Simulation summary

According to rev-vdW-DF2, the reaction HfH(NH)Cl* → HfHCl* + NH* on Hf/N-terminated HfN(100) has a stretched Hf-N bond length in the TS geometry (bond breaking) of 3.12 Å, a ν_imag of the transition state (magnitude, slab frozen) of 228 cm^-1, a net charge on the adsorbate at the saddle point (Bader partitioning) of -1.21 e and a ZPE(TS) − ZPE(reactant state) of -0.03 eV.